{"compound": "freestanding ZrO2 membrane with (001) faces and 6 cation layers, derived from the polar oIII polymorph (Pca2_1)", "system": "polar axis c, 1×2 cell, with 2 × (OH⁻ added on the positive face and H⁺ added on the negative face), doped with 2 Dy for Zr and 1 O vacancy per 53 Å² cell, dopants in the outermost cation layer at the polarization's negative face", "method": "LDA on r2SCAN+rVV10 geometries", "remark": "not checked against measurements; sensitive to the arrangement of H", "change in vacuum-level offset upon doping (positive-polarization face minus negative-polarization face) [eV]": -0.22}
{"compound": "a free-standing (001) film of 6 cation layers cut from polar orthorhombic (Pca21) Hf0.5Zr0.5O2", "system": "polar axis c, Hf and Zr in alternate planes, 1×2 cell, with 2 × (OH⁻ added on the positive face and H⁺ added on the negative face), doped with 1 Zn for Hf and 1 O vacancy per 53 Å² cell, dopants in the outermost cation layer at the polarization's negative face", "method": "r2SCAN+rVV10", "remark": "not checked against measurements; includes a lasting rearrangement of the host; sensitive to the arrangement of H", "change in vacuum-level offset upon doping (positive-polarization face minus negative-polarization face) [eV]": -0.89}